Calculated properties

TiNbC [P3m1], P3m1 order with 50% unlike pairs by r2SCAN+rVV10 (remark: doubtful: it includes the strain energy of another functional's geometry) => energy measured from that of the P-3m1 ordering with an unlike-pair fraction of 12% 8.361 meV atom⁻¹
ordered InP0.5As0.5 [P3m1] by GFN1-xTB (tight binding) (remark: doubtful: it relaxed to a cell whose proportions differ from the given one's by over 8%) => energy measured from that of the P-3m1 ordering with an unlike-pair fraction of 12% 2.912 meV atom⁻¹